{"formula": "freestanding HfO2 membrane with (101) faces and 8 cation layers, derived from the polar oIII polymorph (Pca2_1)", "case": "polar axis: c, adsorbate: O as peroxide, atoms added per face per cell: 3, cell area: 36 Å²", "xc": "r²SCAN+rVV10", "remark": "not checked against measurements; it may have no barrier to the lower form; only metastable", "mean bond length of peroxide O bound to 3 cations (at the polarization's positive face) [Å]": 2.27, "mean Bader charge of peroxide O bound to 3 cations (at the polarization's positive face) [e]": -0.74}